cubic HfC (Fm-3m), La dissolved, rich limits from the elemental reference phases or the onset of spontaneous vacancy formation, neglecting secondary compound phases; PBEsol on r2SCAN geometries (remark: the same calculation in r2SCAN missed its lab check; this route is in doubt); equilibrium activation energy of diffusion by Hf vacancies, from its most stable site (Hf-rich) 10.36 eV; equilibrium activation energy of diffusion by Hf vacancies, from its most stable site (C-rich) 9.14 eV